Formula & Space group & System & Method & Result \\
\hline
BiRuO3 & R3c & +1.6% (0001) biaxial strain & DFT-PBE & mean density of states in a window of roughly ±0.2 eV centred on EF 0.706 states/eV per atom; strain energy 5.965 meV/atom; ⟨σ∥⟩ (tension positive) 5.044 GPa \\
BaY2MnO5 & Immm & - & DFT-r2SCAN & mean density of states in a window of roughly ±0.2 eV centred on EF 0.162 states/eV per atom; spin polarization around the Fermi energy 30.57 %; largest single-site spin moment (m_max) 4.269 μ_B \\